[PBEsol] NbN on nitride planes Al·Al·Al·Al·Al·Al·Al·Al·Al·Al·Al·Al·Al·Al on GaN at +0% strain, In in channel plane 2 (remark: planes in order from the GaN): n_s = 39.6 10¹²/cm², mean height of the potential barrier = 1.57 eV, smallest out-of-plane buckling of a nitride atomic layer = 0.55 Å, 2DEG depth = 3.48 Å, subband splitting energy = 0.880 eV
[LDA] −2.3%-strained GaN channel containing indium in plane 3, under an 11 ML aluminum nitride barrier capped with NbC (remark: planes in order from the GaN): n_s = 17.7 10¹²/cm², mean height of the potential barrier = 2.29 eV, smallest out-of-plane buckling of a nitride atomic layer = 0.58 Å, 2DEG depth = 5.63 Å, subband splitting energy = 1.20 eV
[PBE] TiC on nitride planes Al·Al·Al·Al·Al·Al·Al·Al·Al·Al on GaN at −2% strain, Al in channel plane 6 (remark: planes in order from the GaN): n_s = 3.95 10¹²/cm², mean height of the potential barrier = 2.31 eV, smallest out-of-plane buckling of a nitride atomic layer = 0.61 Å, 2DEG depth = 21.1 Å, subband splitting energy = 0.313 eV